First-principles data

- WCl5 adsorbate on the clean (110) surface of tungsten, intact molecule, surface coverage 0.88 nm^-2: vdW-DF2 (remark: at best metastable, as a reacted form is lower in r2SCAN+rVV10) shortest bond from adsorbed W to substrate W 2.68 angstrom
- formation of SiH2(OH)(SiH3) and H2 from H2O and Si2H6 in aqueous solution, 1 mol dm⁻³ in pure water, undissociated forms, no explicit solvent: DLPNO-CCSD(T)/CBS//B3LYP-D4 plus ωB97M-V/SMD solvation (remark: checked against only a few measurements) free energy of reaction ΔGr (T = 25 °C) -47.4 kJ/mol
- aqueous-phase Si–O bond scission by HF + H3O⁺ in the SiO2 model cluster Si(OSiH3)(OH)2-OH, 3 extra explicit H2O, [preassociated etchant] = 1 M, associative mechanism: PBE0-D3(BJ)/SMD//B3LYP-D4 (remark: this method missed its lab check) Gibbs energy of activation at 25 °C taken as the largest increase from the reactants or any preceding minimum 67.8 kJ/mol, log10 of the reaction rate per bond in 1/s from the Eyring equation at 25 °C with the preassociated etchant complex at 1 M 0.9
- RuCp adsorbed on Ru(10-15): r²SCAN+rVV10//rev-vdW-DF2 (remark: the same calculation in rev-vdW-DF2 missed its lab check) E_f [reference phases: Ru(s), CH4(g), H2(g)] 3.86 eV
- a 6-atom Au cluster on monolayer WS2, unreacted with the surface: r²SCAN+rVV10 (remark: this method missed its lab check; the flat form isn't level) energy of the heaped or upright form less the flat-lying form -0.16 eV
- a-In–Ga–Zn–O with cation ratio In:Ga:Zn = 10:1:1, O atom (bonded to 4 In; 3.32 Å from the defect) at interstitial H (charge -1; as H on metal; nearest metals In at 1.7 Å, In at 2.2 Å, Zn at 2.3 Å, Zn at 3.4 Å and In at 3.5 Å): r2SCAN (remark: such values missed their lab check; a learned potential made the glass; usually not the lowest form at this charge; includes a lasting rearrangement of the glass) ¹⁷O QCC (C_Q) -1.59 MHz, η (EFG) 0.75
- AuCu3-type LaTl3, r2SCAN lattice parameters and atomic positions: r2SCAN resistivity–mean free path product, constant-λ approximation 13.2 ×10⁻¹⁶ Ω m²
- Ge-I, C_Ge–H_i center, at the measured lattice, charge -1, C3v symmetry, local vibrational mode: the highest of 4, mainly a stretch of C-H: r2SCAN anharmonic fundamental frequency in the independent-mode approximation 2761 cm-1, first overtone ν02 (anharmonic) 5367 cm-1, anharmonic fundamental ν01 after H → D isotopic substitution 2054 cm-1, hydrogen-to-deuterium ratio of anharmonic vibrational wavenumbers 1.344, relative anharmonic correction to the harmonic frequency -5.2 %
- Co (0001), bare, reaction HfCl4 → HfCl3* + Cl* at a full inhibitor layer of 3-hexyne (bound by hexyne → C6H9* + ½ H2; 3.4 per nm²), less one molecule per cell,, in-plane cell area 1.47 nm²: r²SCAN+rVV10 Bader atomic charge of the Co atom taking part in the reaction, at the transition state 0.09 e, Bader atomic charge of the Hf atom taking part in the reaction, at the transition state 2.15 e, Bader atomic charge of the Cl atom taking part in the reaction, at the transition state -0.62 e
- bare Pt(111), reaction SiMe2(NMe2)2 → C6H17N2Si* + H* (by C-H scission; SiMe2(NMe2)2 = bis(dimethylamino)dimethylsilane), 1.07 nm² cell: rev-vdW-DF2//r²SCAN+rVV10 (remark: r2SCAN+rVV10 missed its lab check on barriers; its electronic state is in doubt) barrier height measured from the adsorbed state 0.65 eV, apparent activation energy relative to the separated reactants -0.93 eV
- adsorbate-free α-Al2O3(0001), etch step *Al + *OH + HCl(g) → *Al-Cl + H2O(g) (HCl turning OH into H2O; once the site has reacted with 1 HCl), 1.37 nm² slab cell: ωB97M-V//r²SCAN+rVV10 (remark: not checked against measurements) adsorption energy of the reactant in the initial state, negative when bound -0.82 eV, E_rxn, isolated reactants to isolated products 0.70 eV, energy of the adsorbed product state with respect to the separated reactants -0.84 eV, energy to desorb the gaseous product 1.54 eV
- Mo (110), bare, bis(ethylbenzene)molybdenum adsorbed on a full inhibitor layer of 3-hexyne (bound by hexyne → C6H9* + ½ H2; 3.3 per nm²), in-plane cell area 1.54 nm²: transition-state theory on r²SCAN+rVV10 (remark: not checked against measurements; a structure isn't fully relaxed; with estimated vibrations) activation energy of non-dissociative desorption at 250 °C (Arrhenius) 0.73 eV, log10 of the prefactor of molecular desorption in s⁻¹ at 250 °C 18.4, log10 k_des (k_des in s⁻¹) for desorption of the intact molecule at 150 °C 9.7, log10 k_des (k_des in s⁻¹) for desorption of the intact molecule at 250 °C 11.4, log10 k_des (k_des in s⁻¹) for desorption of the intact molecule at 350 °C 12.5